First-principles data

Mg3BN3 in P4/mmm; PBEsol; single-crystal elastic constant C33: 267.8 GPa; single-crystal elastic constant C44: 20.68 GPa; ν_VRH: 0.313; longitudinal wave velocity of the polycrystalline aggregate: 8.174 km s⁻¹; v_t (polycrystal): 4.266 km s⁻¹; Debye temperature from elastic wave velocities: 645.6 K
K2SnTeO6 in R3; PBEsol; single-crystal elastic constant C33: 83.95 GPa; single-crystal elastic constant C44: 22.72 GPa; ν_VRH: 0.296; longitudinal wave velocity of the polycrystalline aggregate: 4.956 km s⁻¹; v_t (polycrystal): 2.666 km s⁻¹; Debye temperature from elastic wave velocities: 355.3 K
IrPdNi2Si2 in P4mm; PBEsol; single-crystal elastic constant C33: 398.2 GPa; single-crystal elastic constant C44: 87.48 GPa; ν_VRH: 0.355; longitudinal wave velocity of the polycrystalline aggregate: 5.656 km s⁻¹; v_t (polycrystal): 2.684 km s⁻¹; Debye temperature from elastic wave velocities: 390.2 K
RbGaGeBr6 in P312; PBEsol; single-crystal elastic constant C33: 13.18 GPa; single-crystal elastic constant C44: 5.48 GPa; ν_VRH: 0.347; longitudinal wave velocity of the polycrystalline aggregate: 2.305 km s⁻¹; v_t (polycrystal): 1.116 km s⁻¹; Debye temperature from elastic wave velocities: 114.3 K